First-principles data

Calculations on Fe2Pt (103) (I4/mmm) with DFT-r2SCAN yield an E_surf of 1.87 J m⁻².

Calculations on BaMn2F6 (11-22) (P-31m) with r²SCAN+U yield an E_surf of 0.48 J m⁻².

Calculations on K2Ag2SnSe4 (100) (P2/c) with r²SCAN+rVV10 yield an E_surf of 0.35 J m⁻².

With DFT-r2SCAN, we obtain for Nd10In3Te3 (10-10) (P-62m) an E_surf of 0.82 J m⁻².

Calculations on a (10-1)-oriented surface of alacranite (As8S9) with r²SCAN+rVV10 yield an E_surf of 0.18 J m⁻².

With r²SCAN+rVV10, we obtain for the (11-1) surface of Hg2InBi5 (Cm) (remark: perhaps lowered by a distortion) an E_surf of 0.43 J m⁻².

Calculations on the (101) surface of Mn2CoPb (Imm2) with DFT-r2SCAN yield an E_surf of 0.60 J m⁻².

With DFT-r2SCAN, we obtain for Y2MnIr3 (0001) (P63/mmc) an E_surf of 1.86 J m⁻².

Calculations on AlPSe2S2 (011) (P222) with DFT-r2SCAN (remark: perhaps lowered by a distortion) yield an E_surf of 0.24 J m⁻².

Calculations on the (132) surface of V7W2Mo2 (C2/m) with DFT-r2SCAN yield an E_surf of 3.04 J m⁻².

With DFT-r2SCAN, we obtain for Ca3MgTe4 (201) (Cmmm) an E_surf of 0.32 J m⁻².

With r²SCAN+rVV10, we obtain for Cd3Se2S (13-3) (Cc) an E_surf of 0.51 J m⁻².

With r²SCAN+rVV10, we obtain for CON6 (112) (Pnma) an E_surf of 0.16 J m⁻².

With DFT-r2SCAN, we obtain for the (110) surface of Fe10AlB3 (Fm-3m) an E_surf of 2.39 J m⁻².

With r²SCAN+rVV10, we obtain for Sr2Bi2S5 (0001) (P-3m1) an E_surf of 0.14 J m⁻².

With DFT-r2SCAN, we obtain for the (107) surface of Co8Pt3 (I4/mmm) (remark: perhaps lowered by a distortion) an E_surf of 2.05 J m⁻².